## 4H-carborundum, fluorine–nitrogen defect pair (F_i–N_C), 4H polytype, charge +1, spin 1/2, on the quasi-cubic site of C, about Cs symmetry, nucleus: C with 4 Si at 1.87 to 1.89 Å, 4.31 Å from the atom with the most spin
DFT-HSE06 results
remark: this charge is never the stable one
carbon-13 contact hyperfine coupling: 3.96 MHz
dipolar ¹³C hyperfine coupling constant T (A∥ = a_iso + 2T): 0.53 MHz
integrated spin magnetization in the atom's Voronoi volume: 0.004 electrons
PAW-sphere s spin population of the atom: 0.001 electrons
Np↑ − Np↓ in the atom's PAW sphere: 0.002 electrons